SnTaS2 (space group P63/mmc) | r²SCAN+rVV10 | mean interband contribution to Im ε between 800 and 2500 nm: 10.9 | spectrally averaged (700–1350 nm) volume-normalised absorption of a small nanosphere in water: 6.2 μm² per μm³ | spectrally averaged (400–700 nm) volume-normalised absorption of a small nanosphere in water: 19.4 μm² per μm³
Ti3V2O6 (space group C2/m), wavelength: 633, thickness: 10 | DFT (r2SCAN) | mean interband contribution to Im ε between 800 and 2500 nm: 9.6
vasilite (Pd₁₆S₇) | DFT (r2SCAN) | mean interband contribution to Im ε between 800 and 2500 nm: 33.2 | spectrally averaged (700–1350 nm) volume-normalised absorption of a small nanosphere in water: 5.8 μm² per μm³ | spectrally averaged (400–700 nm) volume-normalised absorption of a small nanosphere in water: 18.2 μm² per μm³
Al₃Zr₅C (space group P6₃/mcm) | DFT (r2SCAN) | mean interband contribution to Im ε between 800 and 2500 nm: 31.1 | spectrally averaged (700–1350 nm) volume-normalised absorption of a small nanosphere in water: 5.0 μm² per μm³ | spectrally averaged (400–700 nm) volume-normalised absorption of a small nanosphere in water: 16.6 μm² per μm³
Ba10Ge7O3 (space group P-6m2) | DFT (r2SCAN) | mean interband contribution to Im ε between 800 and 2500 nm: 10.0 | spectrally averaged (700–1350 nm) volume-normalised absorption of a small nanosphere in water: 6.6 μm² per μm³ | spectrally averaged (400–700 nm) volume-normalised absorption of a small nanosphere in water: 13.6 μm² per μm³
MgGaAl4 (space group Cmcm) | DFT (r2SCAN) | mean interband contribution to Im ε between 800 and 2500 nm: 130.8 | spectrally averaged (700–1350 nm) volume-normalised absorption of a small nanosphere in water: 0.7 μm² per μm³ | spectrally averaged (400–700 nm) volume-normalised absorption of a small nanosphere in water: 2.3 μm² per μm³
Ta3Zn2Al10 (space group C2/m) | DFT (r2SCAN) | mean interband contribution to Im ε between 800 and 2500 nm: 24.5 | spectrally averaged (700–1350 nm) volume-normalised absorption of a small nanosphere in water: 2.9 μm² per μm³ | spectrally averaged (400–700 nm) volume-normalised absorption of a small nanosphere in water: 7.4 μm² per μm³
Hf₅N₄ (space group P-3m1) | DFT (r2SCAN) | mean interband contribution to Im ε between 800 and 2500 nm: 40.6 | spectrally averaged (700–1350 nm) volume-normalised absorption of a small nanosphere in water: 4.5 μm² per μm³ | spectrally averaged (400–700 nm) volume-normalised absorption of a small nanosphere in water: 33.6 μm² per μm³
AlPt₂Si₃ (space group P-4m2) | DFT (r2SCAN) | mean interband contribution to Im ε between 800 and 2500 nm: 22.0 | spectrally averaged (700–1350 nm) volume-normalised absorption of a small nanosphere in water: 7.8 μm² per μm³ | spectrally averaged (400–700 nm) volume-normalised absorption of a small nanosphere in water: 22.0 μm² per μm³
rock-salt LaTe | DFT (r2SCAN) | mean interband contribution to Im ε between 800 and 2500 nm: 2.7 | spectrally averaged (700–1350 nm) volume-normalised absorption of a small nanosphere in water: 22.7 μm² per μm³ | spectrally averaged (400–700 nm) volume-normalised absorption of a small nanosphere in water: 20.2 μm² per μm³
Zn₃Cu₂Li₁₉Si₈ (space group P-6m2) | DFT (r2SCAN) | mean interband contribution to Im ε between 800 and 2500 nm: 12.2 | spectrally averaged (700–1350 nm) volume-normalised absorption of a small nanosphere in water: 9.3 μm² per μm³ | spectrally averaged (400–700 nm) volume-normalised absorption of a small nanosphere in water: 14.0 μm² per μm³
Y₄P₂S (space group R-3m) | DFT (r2SCAN) | mean interband contribution to Im ε between 800 and 2500 nm: 18.6 | spectrally averaged (700–1350 nm) volume-normalised absorption of a small nanosphere in water: 10.9 μm² per μm³ | spectrally averaged (400–700 nm) volume-normalised absorption of a small nanosphere in water: 20.6 μm² per μm³
Al₁₄Zn₃Ta₂Ge (space group R-3m) | DFT (r2SCAN) | mean interband contribution to Im ε between 800 and 2500 nm: 128.0 | spectrally averaged (700–1350 nm) volume-normalised absorption of a small nanosphere in water: 1.3 μm² per μm³ | spectrally averaged (400–700 nm) volume-normalised absorption of a small nanosphere in water: 6.0 μm² per μm³
DyCaTe₂ (space group P4/mmm) | DFT (r2SCAN) | mean interband contribution to Im ε between 800 and 2500 nm: 1.0 | spectrally averaged (700–1350 nm) volume-normalised absorption of a small nanosphere in water: 28.4 μm² per μm³ | spectrally averaged (400–700 nm) volume-normalised absorption of a small nanosphere in water: 5.7 μm² per μm³
In₂Ag₃Sc (space group P6₃/mmc) | DFT (r2SCAN) | mean interband contribution to Im ε between 800 and 2500 nm: 35.6 | spectrally averaged (700–1350 nm) volume-normalised absorption of a small nanosphere in water: 5.7 μm² per μm³ | spectrally averaged (400–700 nm) volume-normalised absorption of a small nanosphere in water: 17.0 μm² per μm³
Pd₅NiMg₆ (space group P-3m1) | DFT (r2SCAN) | mean interband contribution to Im ε between 800 and 2500 nm: 12.3 | spectrally averaged (700–1350 nm) volume-normalised absorption of a small nanosphere in water: 4.0 μm² per μm³ | spectrally averaged (400–700 nm) volume-normalised absorption of a small nanosphere in water: 28.3 μm² per μm³
YSiF (space group P4/nmm) | DFT (r2SCAN) | mean interband contribution to Im ε between 800 and 2500 nm: 20.2 | spectrally averaged (700–1350 nm) volume-normalised absorption of a small nanosphere in water: 5.1 μm² per μm³ | spectrally averaged (400–700 nm) volume-normalised absorption of a small nanosphere in water: 24.2 μm² per μm³
Re₃W₆Ti (space group P4/nmm) | DFT (r2SCAN) | mean interband contribution to Im ε between 800 and 2500 nm: 80.8 | spectrally averaged (700–1350 nm) volume-normalised absorption of a small nanosphere in water: 4.6 μm² per μm³ | spectrally averaged (400–700 nm) volume-normalised absorption of a small nanosphere in water: 9.6 μm² per μm³
Zn₂Cu₉Si₂ (space group I-43m) | DFT (r2SCAN) | mean interband contribution to Im ε between 800 and 2500 nm: 68.1 | spectrally averaged (700–1350 nm) volume-normalised absorption of a small nanosphere in water: 3.3 μm² per μm³ | spectrally averaged (400–700 nm) volume-normalised absorption of a small nanosphere in water: 15.7 μm² per μm³
Bi₃SiS₆ (space group Cmc2₁) | r²SCAN+rVV10 | mean interband contribution to Im ε between 800 and 2500 nm: 7.7 | spectrally averaged (700–1350 nm) volume-normalised absorption of a small nanosphere in water: 6.6 μm² per μm³ | spectrally averaged (400–700 nm) volume-normalised absorption of a small nanosphere in water: 4.3 μm² per μm³
Ni₈Zr₃Mg (space group R3m) | DFT (r2SCAN) | mean interband contribution to Im ε between 800 and 2500 nm: 59.8 | spectrally averaged (700–1350 nm) volume-normalised absorption of a small nanosphere in water: 3.3 μm² per μm³ | spectrally averaged (400–700 nm) volume-normalised absorption of a small nanosphere in water: 13.9 μm² per μm³
Sn₄InSb₇ (space group P3m1) | r²SCAN+rVV10 | mean interband contribution to Im ε between 800 and 2500 nm: 10.1 | spectrally averaged (700–1350 nm) volume-normalised absorption of a small nanosphere in water: 2.5 μm² per μm³ | spectrally averaged (400–700 nm) volume-normalised absorption of a small nanosphere in water: 9.2 μm² per μm³
IrLaCaSr₂ (space group P4/mmm) | DFT (r2SCAN) | mean interband contribution to Im ε between 800 and 2500 nm: 27.3 | spectrally averaged (700–1350 nm) volume-normalised absorption of a small nanosphere in water: 8.8 μm² per μm³ | spectrally averaged (400–700 nm) volume-normalised absorption of a small nanosphere in water: 32.0 μm² per μm³
PtMgLa (space group P-62m) | DFT (r2SCAN) | mean interband contribution to Im ε between 800 and 2500 nm: 38.1 | spectrally averaged (700–1350 nm) volume-normalised absorption of a small nanosphere in water: 5.9 μm² per μm³ | spectrally averaged (400–700 nm) volume-normalised absorption of a small nanosphere in water: 24.8 μm² per μm³